Simulation summary

Q: What does DD-r2SCAN give for Si on As's site next to a vacancy of Ga in zinc-blende GaAs [F-43m] (net spin 0 μB at charge 0 and 1 μB at charge -1) (remark: it has rearranged away from the named sites; the same atoms are lower as another defect; one charge is never the lowest (negative U); one vibration describes it poorly; such barriers missed their lab check, and real ones can be far lower)?
A: The classical electron capture barrier at charge 0 from the configuration coordinate diagram is 0.13 eV.

Q: What does HISS give for a defect pair of Al incorporated on the Si sublattice and Zr incorporated on the Si sublattice (Al_{Si}–Zr_{Si}) in alpha-quartz silicon dioxide (net spin moment: 1 μB for charge 0, 0 μB for charge -1) (remark: the pair isn't bound at some charges; from an extrapolated curve; such barriers missed their lab check, and real ones can be far lower)?
A: The ΔEb for hole capture, q = -1 (classical, from potential energy curves along the configuration coordinate) is 0.17 eV.

Q: What does HISS give for Ru on Ti's site in rutile TiO2 [P42/mnm] (net spin 1 μB at charge -1 and 0 μB at charge -2) (remark: depends on the cell's size; such barriers missed their lab check, and real ones can be far lower)?
A: The classical electron capture barrier at charge -1 from the configuration coordinate diagram is 0.00 eV and the Marcus-theory energy barrier to electron capture, initial charge -1 is 0.00 eV.

Task: estimate the DD-r2SCAN result for a defect pair of an O vacancy defect and an interstitial H atom (Vac_{O}–Hᵢ) in hafnium zirconate [Pc] (O site, 2 Hf + 1 Zr neighbours at a mean 2.11 Å, net moment 1 μB at charge +2 and 0 μB at charge +1, metastable form at charge +1) (remark: one charge is never the lowest (negative U); the pair isn't bound at some charges; from an extrapolated curve; such barriers missed their lab check, and real ones can be far lower).
Answer: classical electron capture barrier at charge +2 from the configuration coordinate diagram 0.31 eV

Task: estimate the r2SCAN result for Ga on Al's site next to a vacancy of N in wurtzite AlN [P63mc] (net spin 1 μB at charge 0 and 0 μB at charge -1, in a metastable form at charge 0) (remark: a lower electronic state was found; such barriers missed their lab check, and real ones can be far lower).
Answer: classical electron capture barrier at charge 0 from the configuration coordinate diagram 0.02 eV and Marcus-theory energy barrier to electron capture, initial charge 0 0.01 eV

Q: What does HSE06 give for Au incorporated on the Zn sublattice (Au_{Zn}) in zinc(II) oxide (net spin moment: 1 μB for charge 0, 0 μB for charge -1) (remark: such barriers missed their lab check, and real ones can be far lower)?
A: The classical electron capture barrier at charge 0 from the configuration coordinate diagram is 0.00 eV, the Marcus-theory energy barrier to electron capture, initial charge 0 is 0.01 eV and the hole capture barrier from Marcus theory (initial charge state -1) is 0.16 eV.

Q: What does HISS give for a defect pair of an O vacancy defect and an O vacancy defect (Vac_{O}–Vac_{O}) in baddeleyite-type hafnium dioxide (O sites: CN = 4 to Hf, d_avg = 2.20 Å, and CN = 3 to Hf, d_avg = 2.08 Å, M = 1 μB (q = +1), 0 μB (q = 0)) (remark: such barriers missed their lab check, and real ones can be far lower)?
A: The classical electron capture barrier at charge +1 from the configuration coordinate diagram is 0.34 eV and the Marcus-theory energy barrier to electron capture, initial charge +1 is 0.28 eV.

Q: What does DD-r2SCAN give for a defect pair of Mg incorporated on the Al sublattice and an interstitial H atom (Mg_{Al}–Hᵢ) in α-aluminium oxide (net spin moment: 0 μB for charge 0, 1 μB for charge -1, metastable defect configuration for charge 0) (remark: one charge is never the lowest (negative U); one vibration describes it poorly; from an extrapolated curve; such barriers missed their lab check, and real ones can be far lower)?
A: The classical electron capture barrier at charge 0 from the configuration coordinate diagram is 0.36 eV and the Marcus-theory energy barrier to electron capture, initial charge 0 is 0.19 eV.

Task: estimate the HISS result for Y incorporated on the Ca sublattice (Y_{Ca}) in calcium difluoride [Fm3̄m] (net spin moment: 0 μB for charge +1, 1 μB for charge 0) (remark: one charge is never the lowest (negative U); from an extrapolated curve; such barriers missed their lab check, and real ones can be far lower).
Answer: classical electron capture barrier at charge +1 from the configuration coordinate diagram 0.14 eV and Marcus-theory energy barrier to electron capture, initial charge +1 0.16 eV

Q: What does r2SCAN give for a defect pair of Fe incorporated on the Ga sublattice and an interstitial H atom (Fe_{Ga}–Hᵢ) in gallium(III) nitride (net spin moment: 5 μB for charge +1, 4 μB for charge 0, metastable defect configuration for charge +1) (remark: the carrier changes its orbital on the way; one vibration describes it poorly; such barriers missed their lab check, and real ones can be far lower)?
A: The ΔEb for hole capture, q = 0 (classical, from potential energy curves along the configuration coordinate) is 0.04 eV.

Q: What does HSE06 give for an interstitial H atom (Hᵢ) in α-quartz germanium oxide [P3₁21] (net spin moment: 1 μB for charge 0, 0 μB for charge -1) (remark: one charge is never the lowest (negative U); one vibration describes it poorly; such barriers missed their lab check, and real ones can be far lower)?
A: The classical electron capture barrier at charge 0 from the configuration coordinate diagram is 0.15 eV, the Marcus-theory energy barrier to electron capture, initial charge 0 is 0.12 eV and the hole capture barrier from Marcus theory (initial charge state -1) is 0.59 eV.

Q: What does r2SCAN give for a defect pair of substitutional Bi and an interstitial N atom (Bi_{Si}–Nᵢ) in elemental silicon (net spin moment: 0 μB for charge +2, 1 μB for charge +1) (remark: one charge would lose its carrier to a band; such barriers missed their lab check, and real ones can be far lower)?
A: The ΔEb for hole capture, q = +1 (classical, from potential energy curves along the configuration coordinate) is 0.09 eV and the hole capture barrier from Marcus theory (initial charge state +1) is 0.10 eV.